| formula | symmetry | system | method | remark | result |
|---|---|---|---|---|---|
| cubic BAs | F-43m, cubic | Au incorporated on the B sublattice, with the pure elements as reservoirs | HSE06 | not checked against measurements | formation energy with Fermi level in mid gap 3.93 eV; most stable charge with Fermi level in mid gap 0.00 e; formation energy with Fermi level at valence band top (charge +1) 3.57 eV; formation energy with Fermi level at valence band top (charge 0) 3.93 eV; formation energy with Fermi level at valence band top (charge -1) 4.85 eV; formation energy with Fermi level at valence band top (charge -2) 6.39 eV |
| Al8SbAs7 | F-43m | Se on As's site, an ordered alloy, on the 24g site with 4 Al neighbours at a mean 2.47 Å, with the pure elements as reservoirs | rev-vdW-DF2 with HSE06 band edges | not checked against measurements | formation energy with Fermi level in mid gap -0.34 eV; most stable charge with Fermi level in mid gap 1 e |
| Ga$_3$AlP$_4$ | P-43m, cubic | C incorporated on the P sublattice, an ordered alloy, with the pure elements as reservoirs | rev-vdW-DF2 with HSE06 band edges | not checked against measurements | formation energy with Fermi level in mid gap 1.90 eV; most stable charge with Fermi level in mid gap -1 e |
| tetragonal perovskite PbTiO$_3$ | - | Sr incorporated on the Pb sublattice, with the pure elements as reservoirs | HSE06 | not checked against measurements | formation energy with Fermi level in mid gap -4.45 eV; most stable charge with Fermi level in mid gap 0.00 e; formation energy with Fermi level at valence band top (charge 0) -4.45 eV |
| rhombohedral LaAlO$_3$ | R-3c, rhombohedral | Ti incorporated on the La sublattice, with the pure elements as reservoirs | rev-vdW-DF2 with HSE06 band edges | not checked against measurements | formation energy with Fermi level in mid gap 3.93 eV; most stable charge with Fermi level in mid gap 1 e |
| Bi$_3$SbTe$_6$ | R-3m, rhombohedral | I incorporated on the Te sublattice, an ordered alloy, on the 3a site with 6 Bi neighbours at a mean 3.26 Å, with the pure elements as reservoirs | rev-vdW-DF2 with HSE06 band edges | not checked against measurements | formation energy with Fermi level in mid gap -0.10 eV; most stable charge with Fermi level in mid gap 1 e |
| Al$_2$SbAs | P-4m2, tetragonal | Si incorporated on the Sb sublattice, an ordered alloy, with the pure elements as reservoirs | rev-vdW-DF2 with HSE06 band edges | not checked against measurements | formation energy with Fermi level in mid gap 0.76 eV; most stable charge with Fermi level in mid gap -1 e |
| c-BN | - | Ce incorporated on the B sublattice, with the pure elements as reservoirs | HSE06 | not converged with the cell's size; a hybrid suits this metal reservoir poorly; not checked against measurements | formation energy with Fermi level in mid gap 11.61 eV; most stable charge with Fermi level in mid gap 1 e; formation energy with Fermi level at valence band top (charge +1) 8.71 eV; formation energy with Fermi level at valence band top (charge 0) 12.34 eV |
| stibnite Sb$_2$S$_3$ | - | As incorporated on the Sb sublattice, on the 4c site with 5 S neighbours at a mean 2.70 Å, with the pure elements as reservoirs | rev-vdW-DF2 with HSE06 band edges | not checked against measurements | formation energy with Fermi level in mid gap 0.38 eV; most stable charge with Fermi level in mid gap 0.00 e |
| rutile MgF$_2$ | - | Ru interstitial defect, with the pure elements as reservoirs | rev-vdW-DF2 with HSE06 band edges | a lower state may be missing; an unsure finite-size correction; not checked against measurements | formation energy with Fermi level in mid gap 6.93 eV; most stable charge with Fermi level in mid gap 2 e |
| InAl$_3$P$_4$ | P-43m, cubic | Na incorporated on the Al sublattice, an ordered alloy, with the pure elements as reservoirs | HSE06 | not checked against measurements | formation energy with Fermi level in mid gap 3.12 eV; most stable charge with Fermi level in mid gap -2 e; formation energy with Fermi level at valence band top (charge +4) 3.42 eV; formation energy with Fermi level at valence band top (charge +1) 3.70 eV; formation energy with Fermi level at valence band top (charge 0) 3.83 eV; formation energy with Fermi level at valence band top (charge -1) 4.49 eV |
| Zn$_4$SeS$_3$ | P-43m, cubic | H interstitial defect, an ordered alloy, with the pure elements as reservoirs | HSE06 | a lower state may be missing; not checked against measurements | formation energy with Fermi level in mid gap 1.23 eV; most stable charge with Fermi level in mid gap 1 e; formation energy with Fermi level at valence band top (charge +1) -0.29 eV; formation energy with Fermi level at valence band top (charge -1) 3.59 eV |
| tetragonal BaTiO3 | P4mm | interstitial Ni, with the pure elements as reservoirs | HSE06 | the perfect host is probably unstable at 0 K; a lower state may be missing; a hybrid suits this metal reservoir poorly; not checked against measurements | formation energy with Fermi level in mid gap 0.42 eV |
| Ge$_4$Se$_3$S | P-1, triclinic | Br incorporated on the Se sublattice, an ordered alloy, on the 2i site with 3 Ge neighbours at a mean 2.56 Å, with the pure elements as reservoirs | rev-vdW-DF2 with HSE06 band edges | not checked against measurements | formation energy with Fermi level in mid gap 0.24 eV; most stable charge with Fermi level in mid gap 1 e |
| HfZrO4 | P21 | Pt on Zr's site, an ordered alloy, with the pure elements as reservoirs | rev-vdW-DF2 with HSE06 band edges | not checked against measurements | formation energy with Fermi level in mid gap 10.19 eV; most stable charge with Fermi level in mid gap -1 e |
| rhombohedral Bi$_2$Se$_3$ | - | Fe incorporated on the Bi sublattice, with the pure elements as reservoirs | rev-vdW-DF2 with HSE06 band edges | not checked against measurements | formation energy with Fermi level in mid gap 1.05 eV; most stable charge with Fermi level in mid gap 0.00 e |